Calculated properties

HSE06 run on TlBi2 [P6/mmm], r2SCAN structure (remark: without dispersion, so weakly bound layers or chains may lie too far apart; the lattice has imaginary phonons at 295 K in one or more functionals) finished: ballistic conductance per area (across the (0001) plane) = 0.707 ×10¹⁵ S/m², ballistic conductance per area (across the (10-10) plane) = 0.613 ×10¹⁵ S/m², ballistic conductance per area (across the (11-20) plane) = 0.639 ×10¹⁵ S/m², ballistic conductance per area (across the (10-11) plane) = 0.773 ×10¹⁵ S/m²
PBE0-D3(BJ)//ωB97X-D3(BJ) run on electron-impact ion-pair formation from gas-phase YH2(NH2) giving YH(NH2)⁺ and H⁻ (remark: not checked against measurements) finished: thermochemical threshold energy at 0 K = 8.09 eV
transition-state theory on r2SCAN+rVV10 run on organosilica glass (SiCOH) with equimolar CH3 and Si (model composition Si22C22O33H66), one Ne atom, at the migration bottleneck of one glass model, centred 1.44 Å from the nearest atom before gas insertion, tightest contact 2.37 Å from guest Ne to host H (remark: not checked against measurements; the glass is a bond-switching model; uncertain by an order of magnitude or more; a real film may be far more permeable) finished: log10 of the permeability in mol/(m s Pa) (that cell's, dilute gas, 25 °C) = -16.7, log10 of the permeability in mol/(m s Pa) (that cell's, dilute gas, 200 °C) = -15.5, log10 of the permeability in mol/(m s Pa) (that cell's, dilute gas, 400 °C) = -14.9
r2SCAN+rVV10 run on Zn/Zr co-substituted wurtzite GaN with cation-site fractions of 4.17% Zn and 4.17% Zr, stress-free, single Ga44Zn2Zr2N48 special quasirandom structure, collective polarization reversal through the hexagonal-BN-like intermediate finished: volume per cation site (at the transition state) = 22.53 Å³, c/a ratio (at the transition state) = 1.418, calculated band gap (at the transition state) = 1.83 eV
HSE06 run on zircon-type HfSiO4, Vac_Hf, charge -1, spin 1/2, about C1 symmetry, nucleus: Hf with 8 O at 1.97 to 2.36 Å, 2.36 Å from the atom with the most spin (remark: this charge is never the stable one; the isotropic part lacks core polarization) finished: isotropic ¹⁷⁷Hf hyperfine coupling a = -12.1 MHz, axial ¹⁷⁷Hf hyperfine coupling b (A∥ = a + 2b) = -0.47 MHz
RPBE//r2SCAN+rVV10 run on F-covered bixbyite In2O3(111) with 3.4 F atoms per nm², reaction In* + F* + HCl(g) → InCl* + HF(g) at a top In atom (originally bonded to 3 O and 3 F), 1.78 nm² supercell (remark: not checked against measurements) finished: reaction energy of the ligand's uptake = -0.18 eV
ωB97M-V//ωB97X-D3(BJ) run on gaseous Hf(NEtMe)3, name: tris(ethylmethylamido)hafnium (remark: more diffuse functions might bind the anion more) finished: Hf 5d share of the extra electron's orbital in the relaxed anion = 50 %, Hf 6s share of the extra electron's orbital in the relaxed anion = 35 %, share of the extra electron's orbital in the relaxed anion that lies outside the free atoms' occupied shells = 7 %, root-mean-square radius of the extra electron's orbital in the relaxed anion = 2.5 Å
ωB97X-D3(BJ) run on gaseous GeH2(NH2)⁺, singlet, cation of: amidodihydridogermanium finished: Ge-H distance (center to ligand) = 1.511 Å, Ge-N distance = 1.731 Å, H-Ge-H angle = 126 degrees, H-Ge-N angle = 117 degrees
r2SCAN-D4//ωB97X-D3(BJ) run on gas-phase protolysis Si(CH3)3(N(CH3)2) + CH3OH → Si(CH3)2(N(CH3)2)(OCH3) + CH4 (remark: the same calculation in ωB97M-V missed its lab check on activation energies) finished: activation enthalpy at 298 K (from separated reactants, singlet path) = 160.5 kJ/mol
HSE06 on r2SCAN geometries run on R3m InGaZnO4 with 11.1% of the Zn atoms replaced by Ge (1.4×10²¹ cm⁻³), crystal with separate Ga and Zn layers, neutral dopants in a periodic supercell, undoped r2SCAN lattice parameters, without SOC (remark: not checked against measurements) finished: band velocity relative to the undoped band's (corrected for the array's band folding, at the Fermi surface) = 1.09, spectral weight kept by the unfolded band (at the Fermi surface) = 93 %, share of the band on Ge (at the Fermi surface) = 2.8 %, share of the band on the replaced atom before doping (at the Fermi surface) = 1.2 %
r2SCAN+rVV10 run on a 4-atom Rh cluster on bare TaC(100), lowest form found, unreacted with the surface (remark: this method missed its lab check) finished: binding energy per atom against isolated adatoms (positive if bound) = 0.47 eV, energy to detach one atom as an isolated adatom = 0.55 eV, energy per atom relative to the bulk metal = 0.59 eV, binding energy per atom against free atoms (positive if bound) = 5.19 eV, energy to split into adsorbed clusters of 2 and 2 atoms = 0.61 eV
ωB97X-D3(BJ) run on gaseous MoO2(Me-amd)⁺, singlet, cation of: (N,N'-dimethylacetamidinato)dioxomolybdenum finished: Mo-O distance (center to ligand) = 1.649 Å, Mo-N distance (center to ligand) = 2.005 Å, N-Mo-N angle = 68 degrees, smallest N-Mo-O angle = 119 degrees, largest N-Mo-O angle = 120 degrees, O-Mo-O angle = 107 degrees